formula & space group & system & theory & remark & result \\
\hline
zinc blende cadmium monosulfide & - & Te-for-S substitution & r2SCAN with HSE06 band edges + a polaron self-interaction correction & may be too deep & (+/0) CTL above the VBM 0.19 eV; (+/0) CTL below the CBM 1.92 eV \\
tungstia & P21/c, #14 & Pd-for-W substitution & HSE06 hybrid DFT & less sure for a partly filled d or f shell; the host's gap is unsure & (+/2−) CTL above the VBM 1.41 eV; (+/2−) CTL below the CBM 1.75 eV; (2−/3−) CTL above the VBM 2.27 eV; (2−/3−) CTL below the CBM 0.90 eV \\
ordered In0.25Al0.75P & P-43m, #215 & Mn-for-In substitution, ordered phase of the alloy & r2SCAN with HSE06 band edges & less sure for a partly filled d or f shell; the host's gap may be too narrow; this method missed its lab check & (+/0) CTL above the VBM 0.41 eV; (+/0) CTL below the CBM 1.99 eV; (0/−) CTL above the VBM 0.77 eV; (0/−) CTL below the CBM 1.64 eV \\
rutile (titanium(IV) oxide) & - & Pd-for-Ti substitution, total magnetization (μB): 0 for q = 0, 1 for q = -1 & HSE06 hybrid DFT & depends on the cell's size & (0/−) CTL above the VBM 1.86 eV; (0/−) CTL below the CBM 1.56 eV \\
4H-carborundum & P63mc, #186 & B-Mg pair (B_C–Mg_Si), lowest formation energy configuration for each q & r2SCAN meta-GGA & its two charges lie on unlike sites or axes; not checked against measurements & (−/2−) CTL above the VBM 1.53 eV; d(E_T − E_V)/dp, -1/-2 level 6 meV/GPa; pressure coefficient of E_C − ε(-1/-2) -4 meV/GPa \\
B-Nb2O5 & C2/c & interstitial Pt & DD-RSH-CAM & a lower state may be missing; spin-orbit coupling matters here, and is left out; less sure for a partly filled d or f shell; this method missed its lab check & (4+/2+) CTL above the VBM 3.19 eV; (4+/2+) CTL below the CBM 1.63 eV \\
zinc blende gallium(III) antimonide & F-43m, #216 & O-for-Sb substitution, total magnetization (μB): 0 for q = +1, 1 for q = 0 & HSE06 hybrid DFT & one charge is never the lowest (negative U) & (+/0) CTL above the VBM 0.54 eV; (+/0) CTL below the CBM 0.23 eV \\
Se on S's site in free-standing monolayer GeS (puckered) & - & - & r2SCAN+rVV10 & depends on the cell's size; the carrier is lower when delocalised; such values missed their lab check & (+/0) CTL above the VBM -0.99 eV; (+/0) CTL below the CBM 2.97 eV; charge-state transition energy E(+1/0) on the absolute vacuum scale -6.33 eV \\
hexagonal boron nitride & - & Cu interstitial & DD-RSH-CAM & a lower state may be missing; less sure for a partly filled d or f shell; this method missed its lab check & (2+/+) CTL above the VBM 0.56 eV; (2+/+) CTL below the CBM 6.17 eV \\
zircon-type ZrSiO4 & - & Mn-for-Si substitution & r2SCAN with HSE06 band edges & less sure for a partly filled d or f shell; a lower state may be missing; a charge may not be stable; the carriers may be the host's own; the host's gap may be too narrow; this method missed its lab check & (3+/2+) CTL above the VBM 0.09 eV; (3+/2+) CTL below the CBM 6.36 eV \\
tritantalum pentanitride & Cmcm, #63 & Se-for-N substitution, site 8f (3 × Ta, mean bond length 2.01 Å) & DD-RSH-CAM + a hydrogenic model with r2SCAN's band mass & this method missed its lab check & (+/0) CTL above the VBM 2.31 eV; (+/0) CTL below the CBM 0.00 eV \\
α-quartz silicon(IV) oxide & - & F-Hf pair (F_O–Hf_Si), spin magnetic moments of 0 and 1 μB in charge states +1 and 0, respectively, metastable in charge state +1 & DD-r2SCAN & it has rearranged away from the named sites; one charge is never the lowest (negative U) & (+/0) CTL above the VBM 7.32 eV; (+/0) CTL below the CBM 3.26 eV \\